First-principles data

* (001)-oriented WGeSi surface (Cmcm), 6.9 Å thick layer: LDA ⟨d_NN⟩ 2.521 Å, slab thickness d between the centres of the outermost atoms 5.093 Å, minimum atomic pair distance r_min 2.467 Å
* (11-20)-oriented SnSi2CGe2 surface (P3m1), 7.6 Å thick layer: r2SCAN ⟨d_NN⟩ 2.161 Å, slab thickness d between the centres of the outermost atoms 6.763 Å, minimum atomic pair distance r_min 1.771 Å
* Co4HfZrSi4 (C2/m), (010) surface, 7.5 Å film: PBE ⟨d_NN⟩ 2.338 Å, slab thickness d between the centres of the outermost atoms 5.932 Å, minimum atomic pair distance r_min 2.204 Å
* (110)-oriented zinc blende GaN surface (F-43m), 8.1 Å thick layer: PBEsol ⟨d_NN⟩ 1.901 Å, slab thickness d between the centres of the outermost atoms 6.431 Å, minimum atomic pair distance r_min 1.844 Å
* (010)-oriented WMo3 surface (Cmmm), 8.9 Å thick layer: PBEsol ⟨d_NN⟩ 2.650 Å, slab thickness d between the centres of the outermost atoms 6.531 Å, minimum atomic pair distance r_min 2.637 Å
* (110)-oriented Fe2PtNi surface (Pmmm), 6.4 Å thick layer: PBE ⟨d_NN⟩ 2.519 Å, slab thickness d between the centres of the outermost atoms 4.350 Å, minimum atomic pair distance r_min 2.479 Å
* Al4SiO8 (C2/m), (001) surface, 22.1 Å film: PBEsol ⟨d_NN⟩ 1.776 Å, slab thickness d between the centres of the outermost atoms 21.55 Å, minimum atomic pair distance r_min 1.731 Å
* FeAs2, slab model of the (100) surface, approximately 10 Å thick, with Sb on the outermost As sites: PBEsol ⟨d_NN⟩ 2.343 Å, thickness excluding van der Waals radii 10.44 Å, shortest interatomic distance between a substituted site and the remainder of the film 2.515 Å
* (11-20)-oriented Mg3O2Se surface (P-3m1), 5.0 Å thick layer: PBE ⟨d_NN⟩ 2.168 Å, slab thickness d between the centres of the outermost atoms 4.326 Å, minimum atomic pair distance r_min 2.009 Å
* (110)-oriented MnFe2Ni3 surface (Pmmm), 8.1 Å thick layer: PBEsol ⟨d_NN⟩ 2.411 Å, slab thickness d between the centres of the outermost atoms 6.533 Å, minimum atomic pair distance r_min 2.358 Å
* AuIn2, (110) film, about 9 Å thick, with Li for the outermost Au: PBEsol ⟨d_NN⟩ 2.860 Å, thickness excluding van der Waals radii 7.980 Å, shortest interatomic distance between a substituted site and the remainder of the film 2.946 Å
* Pt2Se3Te (P3m1), two-dimensional (2D) nanosheet, 2L: PBE+D3(BJ) ⟨d_NN⟩ 2.566 Å, thickness excluding van der Waals radii 17.42 Å, avg. interlayer spacing 9.793 Å